Computed values

Formula; Case; Method; Remark; Result
one Nb atom on a free-standing trigonal-prismatic (1H) MoTe₂ monolayer lacking one Te atom in the upper face and the Te atom directly beneath it; at the highest point of the minimum-energy path through the sheet; r²SCAN+rVV10; -; deformation energy of the sheet 3.07 eV
one N atom on free-standing monolayer h-BN with a four-atom hole (one N and its three neighbours) whose 6 rim atoms are replaced by O; TS geometry for crossing the membrane; r²SCAN+rVV10; changing places with one of the sheet's atoms may be far easier; "sheet deformation energy 0.02 eV; total spin magnetic moment 3 μB"
lone gallium adatom on suspended monolayer 1H-MoSe₂ with one Mo and three of its coordinating Se atoms missing, cut from the upper surface; at the highest point of the minimum-energy path through the sheet; r²SCAN+rVV10; -; deformation energy of the sheet 0.17 eV
one W atom on free-standing monolayer 1T-TiS2 with one S vacancy in the upper face; at the transition state for passing through; r²SCAN+rVV10; a lower path may be missing; deformation energy of the sheet 3.86 eV
one Hf atom on free-standing monolayer 1H-MoTe2 with two Te vacancies, one in each face and as close as they can be; at the transition state for passing through; r²SCAN+rVV10; the saddle is unconfirmed; deformation energy of the sheet 2.53 eV
free-standing defect-free h-BN monolayer with one Ta adatom, at 4% biaxial tensile strain; at the highest point of the minimum-energy path through the sheet; r²SCAN+rVV10; -; deformation energy of the sheet 11.45 eV